First-principles data

* single-silanol-terminated (101) surface of α-cristobalite SiO<sub>2</sub> with a hydroxyl density of 4.9 nm⁻², etch step (*NH)SiF3 + HF(g) + H2O(g) → *NH2 + H2O(g) + SiF4(g) (HF breaking the last Si-N back bond, with H2O as the proton's relay), supercell cross-section 1.63 nm²: rev-vdW-DF2//r2SCAN+rVV10 (remark: r2SCAN+rVV10 missed its lab check on barriers; a lower path may exist; the reference surface relaxed to a lower form) relative TS energy (separated reactants = 0) -0.35 eV
* SiN:H (Si-rich, amorphous, H content 13 at.%, model Si<sub>52</sub>N<sub>56</sub>H<sub>16</sub>), reaction Si-N + HBr → Si-Br + H-N of one molecule with one Si-N bond, at one 1.74 Å bond picked for a low transition state and for a low product, with the attacked Si bonded to 2 N and 2 Si, and the leaving N to 1 H and 2 Si at angles of 113° and 138° to the bond: rev-vdW-DF2 on r2SCAN+rVV10 geometries (remark: barely checked against measurements; the glass is a bond-switching model; probably about 0.2 eV too low, to judge by coupled cluster on molecules; the attacked bond doesn't fully break) ΔE‡ (relative to the separated gas molecule and glass) -0.10 eV, E<sub>TS</sub> − E(lowest state of the molecule beside the bond) 0.21 eV